Calculated properties

When Li2SrSiO4 (P3121) (at 10 GPa) is calculated with PBEsol, the computed energy gap is 4.99 eV.

When tetragonal KLaTi2O6 (P4/mmm, no. 123) is calculated with PBE, the E − E(Amm2 ordering) is 20.68 meV/atom.

We ran PBE on EuCO3 (R3m) (remark: without LO-TO splitting) and found that its top zone-centre optical mode is 1387 cm^-1.

We ran LDA on orthorhombic TaVWN3 (Amm2, no. 38) (ε_[001] = +1.2%, uniaxial) and found that its D(E) averaged from about 0.2 eV below to about 0.2 eV above EF is 0.417 states/eV per atom.